* regular In-O bond near the interface of Al2O3 on In-terminated InP(001), 0.5 Å into the amorphous Al2O3 from interface 1, the upper cation-terminated (001) face of InP against Al2O3, total charge 0, reaction: In-O + H2 → In-H + H-O: r²SCAN (remark: one path at one site in one model; the bonds that change differ from those named; may include a change elsewhere in the stack; only H's modes are counted; not checked against measurements) zero-point correction to the forward barrier (with hydrogen) -0.053 eV, zero-point correction to the forward barrier (with deuterium) -0.037 eV, zero-point correction to the reverse barrier (with hydrogen) -0.106 eV, zero-point correction to the reverse barrier (with deuterium) -0.075 eV, zero-point correction to the reaction energy (with hydrogen) 0.054 eV, zero-point correction to the reaction energy (with deuterium) 0.038 eV
* a Si dangling bond (backed by two O and one Si) near the interface of SiO2 on Si(111), 1.4 Å into the amorphous SiO2 from interface 1, total charge 0, reaction: Si-H + HF → Si-F + H2: r²SCAN (remark: one path at one site in one model; the products have a lower arrangement; only H's modes are counted; not checked against measurements) zero-point correction to the forward barrier (with hydrogen) -0.125 eV, zero-point correction to the forward barrier (with deuterium) -0.088 eV, zero-point correction to the reverse barrier (with hydrogen) 0.003 eV, zero-point correction to the reverse barrier (with deuterium) 0.002 eV, zero-point correction to the reaction energy (with hydrogen) -0.128 eV, zero-point correction to the reaction energy (with deuterium) -0.090 eV
* an O vacancy near the interface of monoclinic HfO2(001) on amorphous SiO2, 0.6 Å into the amorphous SiO2 from interface 2, total charge +1, reaction: H in the O vacancy → the vacancy + H on a nearby anion: r²SCAN (remark: one path at one site in one model; the end is hardly a minimum; the products have a lower arrangement; only H's modes are counted, with one too many at the saddle; not checked against measurements) zero-point correction to the forward barrier (with hydrogen) 0.036 eV, zero-point correction to the forward barrier (with deuterium) 0.026 eV, zero-point correction to the reverse barrier (with hydrogen) -0.022 eV, zero-point correction to the reverse barrier (with deuterium) -0.015 eV, zero-point correction to the reaction energy (with hydrogen) 0.058 eV, zero-point correction to the reaction energy (with deuterium) 0.041 eV
* oxygen vacancy (V_O) in the vicinity of the β-Ga2O3(-201)/amorphous SiO2 interface, 6.1 Å into the β-Ga2O3 from interface 1, total charge +2, reaction: H in the O vacancy + H on a nearby anion → the vacancy + H2: r²SCAN (remark: one path at one site in one model; only H's modes are counted; not checked against measurements) zero-point correction to the forward barrier (with hydrogen) -0.139 eV, zero-point correction to the forward barrier (with deuterium) -0.098 eV, zero-point correction to the reverse barrier (with hydrogen) -0.054 eV, zero-point correction to the reverse barrier (with deuterium) -0.038 eV, zero-point correction to the reaction energy (with hydrogen) -0.085 eV, zero-point correction to the reaction energy (with deuterium) -0.060 eV
* Si dangling bond back-bonded to two Si and one O near the HfO2/Si(001) interface, 0.4 Å into the Si from interface 1, the upper (001) face of Si against HfO2, total charge 0, reaction: Si• + NH3 → Si-NH2 + H: r²SCAN (remark: one path at one site in one model; the bonds that change differ from those named; the released atom ends up bonded, not free; the products have a lower arrangement; only H's modes are counted; not checked against measurements) zero-point correction to the forward barrier (with hydrogen) -0.262 eV, zero-point correction to the forward barrier (with deuterium) -0.185 eV, zero-point correction to the reverse barrier (with hydrogen) -0.074 eV, zero-point correction to the reverse barrier (with deuterium) -0.052 eV, zero-point correction to the reaction energy (with hydrogen) -0.188 eV, zero-point correction to the reaction energy (with deuterium) -0.133 eV
* Ge DB (Ge_2Si back-bonded) near SiO2/relaxed Si0.25Ge0.75(001), 0.5 Å into the Si0.25Ge0.75 from interface 2, total charge 0, reaction: Ge• + HCl → Ge-Cl + H: r²SCAN (remark: one path at one site in one model; a route with other bond changes is lower; only H's modes are counted; not checked against measurements) zero-point correction to the forward barrier (with hydrogen) -0.183 eV, zero-point correction to the forward barrier (with deuterium) -0.129 eV, zero-point correction to the reverse barrier (with hydrogen) -0.023 eV, zero-point correction to the reverse barrier (with deuterium) -0.017 eV, zero-point correction to the reaction energy (with hydrogen) -0.160 eV, zero-point correction to the reaction energy (with deuterium) -0.113 eV
* regular Si-Ge bond near the interface of SiO2 on Ge(001), 0.2 Å into the amorphous SiO2 from interface 2, total charge 0, reaction: Si-Ge + HF → Si-F + H-Ge: r²SCAN (remark: one path at one site in one model; an end point may not be fully relaxed; the path dips below its start; only H's modes are counted; not checked against measurements) zero-point correction to the forward barrier (with hydrogen) -0.141 eV, zero-point correction to the forward barrier (with deuterium) -0.099 eV, zero-point correction to the reverse barrier (with hydrogen) -0.072 eV, zero-point correction to the reverse barrier (with deuterium) -0.051 eV, zero-point correction to the reaction energy (with hydrogen) -0.068 eV, zero-point correction to the reaction energy (with deuterium) -0.048 eV
* V_O near the orthorhombic Hf0.5Zr0.5O2(100)/amorphous SiO2 interface, 0.3 Å into the orthorhombic Hf0.5Zr0.5O2 from interface 2, total charge 0, reaction: the O vacancy + H2 → 2 H on its cations: r²SCAN (remark: one path at one site in one model; may include a change elsewhere in the stack; only H's modes are counted; not checked against measurements) zero-point correction to the forward barrier (with hydrogen) 0.068 eV, zero-point correction to the forward barrier (with deuterium) 0.048 eV, zero-point correction to the reverse barrier (with hydrogen) -0.062 eV, zero-point correction to the reverse barrier (with deuterium) -0.044 eV, zero-point correction to the reaction energy (with hydrogen) 0.130 eV, zero-point correction to the reaction energy (with deuterium) 0.092 eV
* dangling bond on a Ga atom back-bonded to two As and one O, near the interface between Al2O3 and In0.5Ga0.5As(001) terminated by cations, 0.5 Å into the In0.5Ga0.5As from interface 1, the upper cation-terminated (001) face of In0.5Ga0.5As against Al2O3, total charge 0, reaction: among the atoms of Ga-H + HCl, a step that breaks Cl-H and forms In-Cl, Al-O and H-H: r²SCAN (remark: one path at one site in one model; a more direct path may be much lower; the H2 is bound to the site; the start is hardly a minimum; the products have a lower arrangement; only H's modes are counted, with one too many at the saddle; not checked against measurements) zero-point correction to the forward barrier (with hydrogen) 0.002 eV, zero-point correction to the forward barrier (with deuterium) 0.001 eV, zero-point correction to the reverse barrier (with hydrogen) -0.036 eV, zero-point correction to the reverse barrier (with deuterium) -0.025 eV, zero-point correction to the reaction energy (with hydrogen) 0.038 eV, zero-point correction to the reaction energy (with deuterium) 0.027 eV
* a Si dangling bond (backed by two Si and one O) near the interface of HfSiO4 on Si(001), 0.6 Å into the Si from interface 2, the lower (001) face of Si against HfSiO4, total charge +1, reaction: Si-H → bare Si + H in a nearby bond: r²SCAN (remark: one path at one site in one model; the products have a lower arrangement; only H's modes are counted; the same calculation in HSE06 missed its lab check) zero-point correction to the forward barrier (with hydrogen) -0.064 eV, zero-point correction to the forward barrier (with deuterium) -0.045 eV, zero-point correction to the reverse barrier (with hydrogen) -0.051 eV, zero-point correction to the reverse barrier (with deuterium) -0.036 eV, zero-point correction to the reaction energy (with hydrogen) -0.013 eV, zero-point correction to the reaction energy (with deuterium) -0.009 eV
* germanium dangling bond back-bonded to three germanium atoms near the interface of GeO2 with Ge(111), 0.9 Å into the Ge from interface 2, total charge 0, reaction: Ge• + H2 → Ge-H + H: r²SCAN (remark: one path at one site in one model; the released atom ends up bonded, not free; only H's modes are counted; not checked against measurements) zero-point correction to the forward barrier (with hydrogen) -0.148 eV, zero-point correction to the forward barrier (with deuterium) -0.105 eV, zero-point correction to the reverse barrier (with hydrogen) -0.194 eV, zero-point correction to the reverse barrier (with deuterium) -0.137 eV, zero-point correction to the reaction energy (with hydrogen) 0.046 eV, zero-point correction to the reaction energy (with deuterium) 0.032 eV
* an O vacancy near the interface of nitrided SiO2 on the polar faces of 4H-SiC, 0.4 Å into the amorphous SiO2 from interface 1, the Si face, (0001), of 4H-SiC against nitrided SiO2, total charge 0, reaction: Si-Si + HCl → Si-Cl + H-Si: r²SCAN (remark: one path at one site in one model; may include a change elsewhere in the stack; only H's modes are counted; not checked against measurements) zero-point correction to the forward barrier (with hydrogen) -0.100 eV, zero-point correction to the forward barrier (with deuterium) -0.071 eV, zero-point correction to the reverse barrier (with hydrogen) -0.125 eV, zero-point correction to the reverse barrier (with deuterium) -0.089 eV, zero-point correction to the reaction energy (with hydrogen) 0.025 eV, zero-point correction to the reaction energy (with deuterium) 0.018 eV
* near-interface V_O, SiO2 on Si-strained Si0.75Ge0.25(001), 5.7 Å into the amorphous SiO2 from interface 1, total charge 0, reaction: Si-Si + NH3 → Si-NH2 + H-Si: r²SCAN (remark: one path at one site in one model; an end point may not be fully relaxed; may include a change elsewhere in the stack; only H's modes are counted, with one too many at the saddle; not checked against measurements) zero-point correction to the forward barrier (with hydrogen) -0.016 eV, zero-point correction to the forward barrier (with deuterium) -0.011 eV, zero-point correction to the reverse barrier (with hydrogen) 0.072 eV, zero-point correction to the reverse barrier (with deuterium) 0.051 eV, zero-point correction to the reaction energy (with hydrogen) -0.088 eV, zero-point correction to the reaction energy (with deuterium) -0.062 eV
* host O atom near the interface of Si4O5N2 on Si(001), 0.6 Å into the Si from interface 2, total charge +1, reaction: H in a bond of the channel → H on the interface's O: r²SCAN (remark: one path at one site in one model; an end point may not be fully relaxed; the reactants have a lower arrangement; only H's modes are counted; not checked against measurements) zero-point correction to the forward barrier (with hydrogen) -0.091 eV, zero-point correction to the forward barrier (with deuterium) -0.064 eV, zero-point correction to the reverse barrier (with hydrogen) -0.168 eV, zero-point correction to the reverse barrier (with deuterium) -0.119 eV, zero-point correction to the reaction energy (with hydrogen) 0.076 eV, zero-point correction to the reaction energy (with deuterium) 0.054 eV